Compound	Symmetry	System	Theory	Remark	Result
vapor-phase oxidative addition (OA) step PtCl2(CO)2 + HBr → PtHBrCl2(CO)2	-	-	ωB97M-V//ωB97X-D3(BJ)	this method missed its lab check on activation energies	enthalpy of activation at 298 K (singlet pathway, from separated reactants) 164.3 kJ/mol
bond-breaking step (CH3)3CNH2* → CH3C(CH2)(CH3)NH2* + hydrogen adatom on ruthenium (0001) with a preadsorbed PF3 density of 2.9 nm⁻²	-	slab cell with a surface area of 1.02 nm²	RPBE//rev-vdW-DF2	-	E_TS − E_IS, with the adsorbed reactant as initial state 1.08 eV; change in transition-state energy from the clean surface, with both energies relative to the gas 0.24 eV
aqueous oxidation of the Si-Si bond of SiHF2-SiH3 (a silicon cluster model) by H2O2 with F⁻	-	stepwise oxidation by 1 molar preassociated etchant with 3 added explicit waters	PBE0-D3(BJ)/SMD//B3LYP-D4	this method missed its lab check	ΔG_RC relative to isolated reactants (T = 25 °C) 20.9 kJ/mol; Gibbs free energy at 25 °C of adduct intermediate Int1 referenced to the infinitely separated reactants 8.6 kJ/mol; relative Gibbs energy of TS2 (3 H transfers, 25 °C, separated reactants = 0) 26.5 kJ/mol; relative free energy at 25 °C of the adduct formed as the second intermediate, with the sum of the isolated reactants set to zero 3.4 kJ/mol; Gibbs energy of the third transition state relative to the separated reactants (Si-O forms, Si-Si breaks, O-O breaks and 3 H transfers, 25 °C) 29.7 kJ/mol; free energy of the product complex with respect to the isolated reactants at 25 °C -539.3 kJ/mol
diamond-cubic Ge	-	pair made of P on a lattice site and C on a lattice site, at the measured lattice, charge -1, C3v symmetry, local vibrational mode: the highest of 2, 2-fold degenerate	r2SCAN	-	KE(defect C)/KE(mode) 0.93; mode KE fraction on one Ge at 1.95 Å from defect C (max. of 3 values) 0.02; mode KE fraction on one Ge at 1.95 Å from defect C (2nd highest of 3 values) 0.02; fraction of the mode's kinetic energy on a Ge atom 1.95 Å from the defect's C atom (3rd largest fraction among 3 such atoms) 0.02
bixbyite In2O3	Ia-3	C dopant on an O site, spin-polarized, total moment 0 μB at charge state +6 and 1 μB at charge state +5	r2SCAN	it has rearranged away from the named sites; one charge is never the lowest (negative U); an unsure charge correction; from an extrapolated curve; such values missed their lab check	reorganisation energy λ for q = +5, starting at the q = +6 equilibrium geometry 0.33 eV; Huang–Rhys factor S for relaxation in charge state +5 from the geometry of charge state +6 12
the reaction N2H4* → 2 NH2* on Ir(111) precovered with 1.9 (EtCp) per nm²	-	1.61 nm² cell	RPBE//rev-vdW-DF2	any barrier to entering the layer is left out	transition-state energy referenced to the vapor-phase reactant -0.02 eV
Al2O3/GaN(0001) stack	-	O atom (bonded to 3 Al at 1.85 to 1.89 Å; 2.8 Å from the defect's centre; 3.5 Å into the amorphous Al2O3 from the interface at the N face (000-1) of GaN) at interstitial H (charge +1; 5.3 Å into the amorphous Al2O3 from the interface at the N face (000-1) of GaN) in a stack	PBEsol ΔSCF on HSE06 geometries	atoms' shifts narrowly missed their lab check; one small model of the interface; the glass has partly ordered; includes a wider rearrangement of the stack	XPS binding-energy shift of O 1s from the same atom's defect-free value 0.34 eV; O 1s binding-energy shift excluding final-state screening, vs. the same atom with no defect 0.45 eV; contribution of final-state screening to the oxygen 1s XPS shift compared with the same atom without the defect -0.11 eV
ScPtGa	Pnma	-	HSE06	not checked against measurements	a-axis ρ₀λ figure of merit in the constant-mean-free-path approximation 9.86 ×10⁻¹⁶ Ω m²; ρ₀λ product along b (constant mean free path approximation) 14.4 ×10⁻¹⁶ Ω m²; c-axis ρ₀λ figure of merit in the constant-mean-free-path approximation 22.3 ×10⁻¹⁶ Ω m²; ρλ averaged over directions at constant λ 13.9 ×10⁻¹⁶ Ω m²
3C-GaP	-	diffusion of interstitial In, path: the lowest for long-range travel, charge +1	r2SCAN	a rival form or path lies close; not checked against measurements	E_m(ΔV/V_0 = -1.5%, hydrostatic strain) 1.194 eV; E_m(ΔV/V_0 = +1.5%, hydrostatic strain) 1.201 eV; E_m at -2% biaxial (001) in-plane strain, most favourable orientation 1.162 eV; E_m at +2% biaxial (001) in-plane strain, most favourable orientation 1.198 eV; minimum hopping barrier among orientations at ε = -1% under uniaxial stress σ ∥ [110] 1.157 eV; minimum hopping barrier among orientations at ε = +1% under uniaxial stress σ ∥ [110] 1.160 eV
one adsorbed Na atom on an Rh(111) substrate	-	-	RPBE	the same calculation in r2SCAN+rVV10 missed its lab check on metal adatoms	adatom binding energy relative to the free atom (negative = bound) -2.135 eV
one Zr atom on free-standing monolayer 1T-TiS2 with two S vacancies, one in each face and as close as they can be	-	at the transition state for passing through	r2SCAN+rVV10	-	vertical distance from the sheet midplane 0.93 Å; Bader charge on the Zr atom 1.78 e; shortest Zr–S interatomic distance 2.43 Å; shortest Zr–Ti interatomic distance 2.68 Å; ΔE_def(sheet) 3.26 eV
NH2-terminated α-cristobalite SiO2(101) at 4.9 NH2 nm⁻²	-	etch step (*O)3SiF + HF(g) + NH3(g) → (*O)2SiF2 + *OH + NH3(g) (HF breaking the Si-O back bond, with NH3 as the proton's relay), A_cell = 1.63 nm²	HSE06-D3(BJ)//r2SCAN+rVV10	r2SCAN+rVV10 missed its lab check on barriers; the surface is metastable, as it has a lower form	activation energy from the adsorbed state 0.95 eV; transition-state energy relative to the separated reactants -0.24 eV; reverse energy barrier ΔE‡ relative to an intermediate 0.21 eV
Ta5N6	P63/mcm	Ga dopant on a N site	optB86b-vdW on r2SCAN geometries	not checked against measurements	heat of solution of gallium (references: bulk Ga, N2) 4.54 eV
isolated W adatom on Mo(110) whose top layer contains Ge at a fraction of 1/4	-	-	RPBE	not checked against measurements; the added element's arrangement is assumed	activation energy for adatom hopping along the easiest direction 1.001 eV
gaseous MoCl4(OMe)	-	name: tetrachloro(methoxo)molybdenum	ωB97M-V//ωB97X-D3(BJ)	not checked against measurements; unsure, as CCSD(T) disagrees	vertical ionization potential 9.19 eV
borophosphosilicate glass with a 3:2:14 molar ratio of boron to phosphorus to silicon (model composition Si28B6P4O75)	-	reaction B-O + H2S → B-SH + H-O of one molecule with one B-O bond, at one 1.37 Å bond between the attacked B (bonded to 3 O) and the leaving O (bonded to 1 B and 1 Si, bond angle 118°), selected for its low transition state	r2SCAN+rVV10	the glass is a bond-switching model; the attacked bond doesn't fully break	zero-point energy correction to the reaction energy (relative to the free gas and the empty glass) 0.14 eV